DFT results

Q: What does LAK on r2SCAN geometries give for an In atom (bonded to 5 O; to 4 O without the defect; 3.38 Å from the defect) at interstitial H (charge +1; as a hydroxyl; nearest metals Ga at 2.3 Å, Ga at 2.6 Å, In at 2.7 Å, Ga at 2.9 Å and Ga at 3.1 Å) in amorphous InGaZnO4 of low density (4.75 g/cm³) (remark: such values missed their lab check, which had only other elements; a learned potential made the glass; includes a lasting rearrangement of the glass)?
A: The quadrupole coupling C_Q of ¹¹⁵In is -155 MHz.

Task: estimate the optB88-vdW//rev-vdW-DF2 result for the reaction H2* → 2 H* on Ru(0001) precovered with 1.9 dmpd per nm² (1.59 nm² cell, dmpd: 2,4-dimethylpentadienyl) (remark: the same calculation in rev-vdW-DF2 missed its lab check on clean surfaces' barriers; an adsorbed state may be short-lived).
Answer: activation barrier from the adsorbed reactant 0.01 eV

Task: estimate the r2SCAN+rVV10 result for wurtzite AlN with P on 2.08% of the anion sites (stress-free, Al48PN47 cell).
Answer: density 3.259 g/cm³, effective polar phonon frequency (perpendicular to c) 670 cm-1 and effective polar phonon frequency (along c) 612 cm-1

Q: What does ωB97M-V//r2SCAN+rVV10 give for the reaction Hf(CH3)3* + F* → Hf vacancy + HfF(CH3)3(g) at a top Hf atom (originally bonded to 5 F and 1 O) on amorphous HfO₂ with 6.7 F/nm² (1.19 nm² cell) (remark: not checked against measurements; one patch of a glass that a learned potential made; the surface is metastable, as it has a lower form)?
A: The desorption energy of the etch product is 3.86 eV.

Q: What does DFT-r2SCAN give for Ni on Al's site in wurtzite AlN (P63mc) (neutral, 3 unpaired electrons)?
A: The on-site force constant of Ni (softest direction) is 14.6 eV/Å², the on-site force constant of Ni (intermediate direction) is 15.9 eV/Å² and the on-site force constant of Ni (stiffest direction) is 15.9 eV/Å².

Task: estimate the DFT-HSE06 result for Pt on Si's site in α-Si3N4 (P31c) (on the 6c site with 4 N neighbours at a mean 1.74 Å).
Answer: distance from the Pt atom to its nearest neighbour, N (charge -4) 2.04 Å and displacement of the Pt atom from the lattice site (charge -4) 0.78 Å

Task: estimate the r2SCAN-D4//ωB97X-D3(BJ) result for the gas-phase dissociative electron attachment e⁻ + Se(OEt) → Se⁻ + OEt (remark: not checked against measurements; a structure keeps a stray imaginary mode).
Answer: thermochemical threshold energy at 0 K 0.27 eV

Task: estimate the r2SCAN+rVV10 result for BCl₃ adsorbate on a fluorinated wurtzite-type ZnO(101̄0) slab, 11.9 F atoms/nm² (coverage 0.75 per nm², intact) (remark: the surface is metastable, as it has a lower form; at best metastable, as a reacted form is lower in r2SCAN+rVV10; a bond of the surface opens).
Answer: shortest bond from adsorbate Cl to surface Zn 2.35 Å, shortest bond from adsorbate B to surface F 1.40 Å and largest change in B-Cl bond length on adsorption 0.197 Å